Ti3W3Al2 (R32), (10-10) surface, 8.2 Å film by optB88-vdW → electronic DOS in a window of about ±0.2 eV centered on the Fermi energy 0.979 states/eV per atom
monoclinic La3RuSn (P21/m, No. 11), (010) facet, 10.9 Å thick film by EV93 → electronic DOS in a window of about ±0.2 eV centered on the Fermi energy 0.834 states/eV per atom
tetragonal Ta3WMo2 (P4/mmm, No. 123), (101) facet, 6.1 Å thick film by HSE → electronic DOS in a window of about ±0.2 eV centered on the Fermi energy 0.547 states/eV per atom
TaVMo (P4/nmm), (100) surface, 4.7 Å film by r2SCAN+SOC → electronic DOS in a window of about ±0.2 eV centered on the Fermi energy 0.971 states/eV per atom
monoclinic Ti4Ta4W3 (C2/m, No. 12), (110) facet, 8.9 Å thick film by LDA → electronic DOS in a window of about ±0.2 eV centered on the Fermi energy 1.299 states/eV per atom
tetragonal ScTiSi (P4/nmm, No. 129) by optPBE-vdW → electronic DOS in a window of about ±0.2 eV centered on the Fermi energy 0.882 states/eV per atom, modulus of rigidity (Hill average) 52.74 GPa, aggregate Young's modulus Y (VRH) 135.0 GPa, elastic modulus C11 141.6 GPa, elastic modulus C12 95.89 GPa, elastic modulus C13 58.46 GPa
Pt2SnBi, (001) film, ~15 Å slab cut parallel to {10-10} of the hexagonal parent structure, with Sb occupying the outermost Bi sites by r²SCAN (remark: doubtful) → electronic DOS in a window of about ±0.2 eV centered on the Fermi energy 0.430 states/eV per atom
tetragonal BaPdInSn2 (I4mm, No. 107), (100) facet, 7.3 Å thick film by LDA (remark: doubtful) → electronic DOS in a window of about ±0.2 eV centered on the Fermi energy 0.530 states/eV per atom
ScHf5C6 (C2/m), (010) surface, 14.7 Å film by HSE12s → electronic DOS in a window of about ±0.2 eV centered on the Fermi energy 0.226 states/eV per atom
Fe2Co, (001) film, around 12 Å thick, {110} surface in the parent cubic setting by GGA-PBEsol → electronic DOS in a window of about ±0.2 eV centered on the Fermi energy 0.873 states/eV per atom, spin polarization ratio near the Fermi energy -48.05 %, max. atomic spin moment ms 2.631 μB
trigonal NiSnSb2 (P3m1, No. 156) by BLYP → electronic DOS in a window of about ±0.2 eV centered on the Fermi energy 0.735 states/eV per atom, average Fermi velocity 4.174 10⁵ m/s
tetragonal Ir4Ni (I4/m, No. 87), (100) facet, 6.0 Å thick film by vdW-DF3-opt2 → electronic DOS in a window of about ±0.2 eV centered on the Fermi energy 1.562 states/eV per atom
TiPdGe (P63mc), (11-20) surface, 4.2 Å film by r²SCAN → electronic DOS in a window of about ±0.2 eV centered on the Fermi energy 0.694 states/eV per atom
TaV2W3 (P4/mmm) by GGA-PBEsol → electronic DOS in a window of about ±0.2 eV centered on the Fermi energy 0.782 states/eV per atom, modulus of rigidity (Hill average) 69.70 GPa, aggregate Young's modulus Y (VRH) 192.0 GPa, elastic modulus C11 379.9 GPa, elastic modulus C12 198.9 GPa, elastic modulus C13 201.6 GPa
tetragonal Ti3Ta2Ru4Co (P4mm, No. 99), (110) facet, 6.4 Å thick film by HISS → electronic DOS in a window of about ±0.2 eV centered on the Fermi energy 0.517 states/eV per atom
rhombohedral ordered Ag3In0.5Al0.5 (R-3, No. 148), (11-20) facet, 11.5 Å thick film by r²SCAN → electronic DOS in a window of about ±0.2 eV centered on the Fermi energy 0.262 states/eV per atom
tetragonal CrAl4 (I4/m, No. 87), (101) facet, 12.1 Å thick film by HSE → electronic DOS in a window of about ±0.2 eV centered on the Fermi energy 0.368 states/eV per atom, spin polarization ratio near the Fermi energy -22.60 %, max. atomic spin moment ms 3.458 μB
FeCo4Al3 (P4/mmm), (110) surface, 8.0 Å film by GGA-PBEsol → electronic DOS in a window of about ±0.2 eV centered on the Fermi energy 0.702 states/eV per atom, spin polarization ratio near the Fermi energy -17.20 %, max. atomic spin moment ms 2.829 μB
tetragonal CaNiAgGe (P4/nmm, No. 129), (100) facet, 9.8 Å thick film by MS1 → electronic DOS in a window of about ±0.2 eV centered on the Fermi energy 0.536 states/eV per atom
Y2GaTe (Cmcm), (001) surface, 8.2 Å film by r²SCAN → electronic DOS in a window of about ±0.2 eV centered on the Fermi energy 0.770 states/eV per atom
orthorhombic LuSn2 (Cmcm, No. 63) by GGA-PBEsol → electronic DOS in a window of about ±0.2 eV centered on the Fermi energy 0.430 states/eV per atom
tetragonal DyRh2Si2 (I4/mmm, No. 139), (100) facet, 4.0 Å thick film by r²SCAN → electronic DOS in a window of about ±0.2 eV centered on the Fermi energy 1.002 states/eV per atom, spin polarization ratio near the Fermi energy -33.08 %, max. atomic spin moment ms 4.670 μB
cubic CmO2 (Fm-3m, No. 225), (110) facet, 9.5 Å thick film by GGA-PBEsol (remark: doubtful) → electronic DOS in a window of about ±0.2 eV centered on the Fermi energy 0.712 states/eV per atom, spin polarization ratio near the Fermi energy 100 %
tetragonal ZrRhCuSi2 (I-4m2, No. 119) by r2SCAN+SOC → electronic DOS in a window of about ±0.2 eV centered on the Fermi energy 0.469 states/eV per atom
tetragonal Ca3AgIn2 (P4/mmm, No. 123), (110) facet, 7.8 Å thick film by rev-vdW-DF2 (remark: doubtful) → electronic DOS in a window of about ±0.2 eV centered on the Fermi energy 0.646 states/eV per atom
tetragonal CaIrCoSi2 (I-4m2, No. 119) by optB88-vdW → electronic DOS in a window of about ±0.2 eV centered on the Fermi energy 0.339 states/eV per atom
Y3Ru2In (P4/mmm), (110) surface, 9.7 Å film by EV93 → electronic DOS in a window of about ±0.2 eV centered on the Fermi energy 0.802 states/eV per atom
trigonal Zr4Sn2CN (P-3m1, No. 164) by r²SCAN → electronic DOS in a window of about ±0.2 eV centered on the Fermi energy 0.387 states/eV per atom
CoNi2 (C2/c), (110) surface, 10.6 Å film by GAM → electronic DOS in a window of about ±0.2 eV centered on the Fermi energy 1.381 states/eV per atom, spin polarization ratio near the Fermi energy -77.09 %, max. atomic spin moment ms 1.931 μB
tetragonal BaLa2Zn3 (P4/mmm, No. 123), (110) facet, 10.7 Å thick film by optB88-vdW (remark: doubtful) → electronic DOS in a window of about ±0.2 eV centered on the Fermi energy 0.870 states/eV per atom
orthorhombic Ba5ZnIn2 (Pbam, No. 55), (010) facet, 14.1 Å thick film by SOGGA → electronic DOS in a window of about ±0.2 eV centered on the Fermi energy 0.882 states/eV per atom
monoclinic TaMo10 (C2/m, No. 12), (100) facet, 11.2 Å thick film by r²SCAN → electronic DOS in a window of about ±0.2 eV centered on the Fermi energy 0.721 states/eV per atom